Simulation summary

1. the reaction Ru(tmm)(CO)2* → Ru(CO)2* + tmm* on Ru(0001), tmm: trimethylenemethane: rev-vdW-DF2 (remark: the saddle has no imaginary mode on a rigid slab) Ru-C bond length in the transition state (breaking bond) 3.35 Å, net Bader charge of the adsorbate at the transition state -1.12 e, ΔZPE‡ (forward) -0.07 eV
2. Cu substituting for Al at the Σ3 (111)[1-10] symmetric tilt grain boundary in CsCl-type NiAl, 3.52 solute atoms per nm²: r2SCAN meta-GGA (remark: the solute's site lies off the boundary plane) shortest Cu–Ni interatomic distance 2.36 Å, shortest Cu–Al interatomic distance 2.77 Å, Bader partial charge on the Cu solute -0.13 e, solute-induced expansion normal to the boundary (relative to the clean boundary) -0.02 Å
3. amorphous In-Ga-Zn oxide (In:Ga:Zn = 2:1:2), O atom (bonded to 3 In and 1 Ga; 3.45 Å from the defect) at an O vacancy (charge 0; the missing O was bonded to 1 In, 1 Ga and 2 Zn; nearest metals Zn at 1.5 Å, Ga at 1.7 Å, In at 1.9 Å, Zn at 2.6 Å and Zn at 3.6 Å): r2SCAN meta-GGA (remark: such values missed their lab check; a learned potential made the glass) ¹⁷O quadrupolar coupling constant C_Q 2.21 MHz, electric-field-gradient (EFG) asymmetry η 0.66
4. monoclinic gallia, Cu atom occupying a Ga lattice site (Cu_Ga), charge 0, spin 1, on the Ga site with 6 O at a mean 2.00 Å, about Cs symmetry, nucleus: O with 3 Ga at 1.87 to 2.07 Å and 1 Cu at 2.05 Å, 2.05 Å from the atom with the most spin, mean of 2 alike: r²SCAN on HSE06 geometries (remark: in a test radical the isotropic part was over 25% off the all-electron value) ¹⁷O isotropic hyperfine coupling constant -25.9 MHz, uniaxial hyperfine constant b of the oxygen-17 nucleus (A∥ = a + 2b) -11.4 MHz
5. single Ga atom on freestanding 1H-MoS₂ monolayer with one S vacancy in the top S layer: RPBE on r²SCAN+rVV10 geometries (remark: not checked against measurements) Ea for penetration of the sheet from above, from the landing site 5.28 eV, ΔE‡ for upward passage through the sheet, relative to the landing site on the lower face 4.96 eV
6. amorphous SiO₂ with an OH coverage of 4.1 nm⁻², etch step (*O)Si(OH)3 + H2O(g) → *OH + Si(OH)4(g) (H2O breaking the last Si-O back bond, with a neighbouring group of the surface as the proton's relay; once the site has reacted with 1 H2O), at a site where one Si atom starts bonded to O at 1.61, O at 1.62, O at 1.63, O at 1.64 Å, 1.45 nm² cell: transition-state theory on ωB97M-V//r²SCAN+rVV10 (remark: r2SCAN+rVV10 missed its lab check on barriers; one patch of a glass that a learned potential made; one site of one small amorphous model; the products lie above the transition state; the surface is metastable, as it has a lower form) log10 of the pseudo-first-order rate constant in s⁻¹ per free site, from the gas at 1 Torr and 25 °C -11.3, log10 of the pseudo-first-order rate constant in s⁻¹ per free site, from the gas at 1 Torr and 250 °C -6.0, log10 of the pseudo-first-order rate constant in s⁻¹ per free site, from the gas at 1 Torr and 600 °C -3.1, log10 of the unimolecular rate constant in s⁻¹ at 25 °C, adsorbed state to transition state -9.3, log10 of the unimolecular rate constant in s⁻¹ at 250 °C, adsorbed state to transition state -0.3, log10 of the unimolecular rate constant in s⁻¹ at 600 °C, adsorbed state to transition state 4.4
7. gaseous GeH(vinyl), name: hydrido(vinyl)germanium: ωB97X-D3(BJ) central atom–ligand distance d(Ge–H) 1.592 Å, central atom–ligand distance d(Ge–C) 1.960 Å, angle between the Ge–C and Ge–H bonds 96 degrees
8. β-Si₃N₄(0001) surface with 6.0 NH₂ and 6.0 NH groups per nm², surface N atom (bonded to H and Si, and to Si of the adsorbate; donating an H bond to N; level with the adsorbate-free surface's top heavy atom) beside the adsorbed product of the step N-SiCl3* + NH3 → N-SiCl2(NH2)* + HCl (earlier: SiCl4 binds at N-H and loses Cl as HCl), coverage 0.67 per nm²: r²SCAN+rVV10 (remark: the product may have lower forms) interatomic distance between bonded N and H atoms 1.03 Å, interatomic distance between bonded N and Si atoms 1.73 Å, N–Si bond length to the adsorbate 1.68 Å, H···acceptor distance of the hydrogen bond donated to N 1.89 Å
9. aqueous Sn(OH)₃-OSn(OH)₃ + HF + H₃O⁺ reaction (Sn–O cleavage, SnO₂ cluster model), 3 further explicit waters, etchant at 1 mol/L, its parts already together, a path on which the metal first binds the new group: ωB97M-V/SMD//B3LYP-D4 (remark: this method missed its lab check; the metal has fewer neighbors than in many solids, so may react far more easily than its film; the metal may hold too few waters; ωB97M-V's barriers on metals are below measured ones; forms with a further bridge, which can be much lower, were left out) activation free energy at 25 °C (largest rise from the reactants or any earlier minimum) 46.8 kJ mol⁻¹, lg(k/s⁻¹) per bond from Eyring theory at 25 °C and c(preassociated etchant) = 1 mol/L 4.6
10. single gas-phase pair of neutral He and Ti atoms, lowest electronic state found, the interaction energy over the bare nuclei's repulsion: scalar-relativistic r²SCAN (remark: not checked against measurements) Coulomb screening factor for atoms 0.05 Å apart 0.705, Coulomb screening factor for atoms 0.07 Å apart 0.628, Coulomb screening factor for atoms 0.1 Å apart 0.534, Coulomb screening factor for atoms 0.125 Å apart 0.472, Coulomb screening factor for atoms 0.15 Å apart 0.422, Coulomb screening factor for atoms 0.2 Å apart 0.345
11. bare Cu(111) slab, reaction HfCp(NMe2)3 → C11H22HfN3* + H* (by C-H scission; HfCp(NMe2)3 = (cyclopentadienyl)tris(dimethylamido)hafnium) at a full inhibitor layer of methanesulfonic acid (bound by MeSO3H → CH3SO3* + ½ H2; 5.4 per nm²), 1.48 nm² cell: rev-vdW-DF2//r²SCAN+rVV10 (remark: not checked against measurements; a spectator ligand has slipped on or left its metal; an unconfirmed saddle; the inhibitors move aside, over an unknown barrier; the reference layer relaxed to a lower form) transition-state energy relative to the separated reactants 1.37 eV, ETS − EIS, with the adsorbed state as initial state (IS) 2.00 eV, TS energy on the inhibited surface relative to that on the uninhibited surface, each at its best site 1.71 eV
12. intermediate of the gas-phase ligand exchange Rh(acac)(cod) + AlH3 → RhH(cod) + AlH2(acac), singlet, with both the old and the new bonds; acac: acetylacetonate, cod: 1,5-cyclooctadiene: PW6B95-D3(BJ)//ωB97X-D3(BJ) (remark: not checked against measurements) H_rel (298 K, separated reactants as zero) -150.6 kJ mol⁻¹
13. silicon (Fd3̄m), ordered substitutional alloy with Ge occupying 1/32 of the Si sites, neutral Si31Ge cell of symmetry I-43m, in shear on (111) along [11-2], other stresses relaxed: r2SCAN meta-GGA true shear stress τ at γ = 1.4% 0.83 GPa, true shear stress τ at γ = 3.5% 2.01 GPa, true shear stress τ at γ = 7% 3.83 GPa, true shear stress τ at γ = 10.5% 5.37 GPa, true shear stress τ at γ = 14% 6.57 GPa, true shear stress τ at γ = 17.5% 7.47 GPa
14. the gas-phase dissociation BMe(OH)2 → B(OH)2 + CH3: CCSD(T)//ωB97X-D3(BJ) (remark: not checked against measurements) ΔE_diss(0 K) 4.47 eV
15. isolated iodine adatom on an unsupported 2H-WS₂ monolayer: r²SCAN+rVV10 most stable charge state for EF at midgap 0.00 e
16. amorphous InGaZnO4 of low density (5.24 g/cm³), O atom (bonded to 3 In and 1 Zn; 3.75 Å from the defect) at interstitial H (charge -1; as a hydroxyl; nearest metals Zn at 2.3 Å, Zn at 2.6 Å, In at 2.9 Å, In at 3.0 Å and In at 3.3 Å): LAK on r²SCAN geometries (remark: such values missed their lab check; a learned potential made the glass; metals trap two of the electrons, and in HSE06 such forms are almost never as stable as charge +1) ¹⁷O quadrupolar coupling constant C_Q 2.48 MHz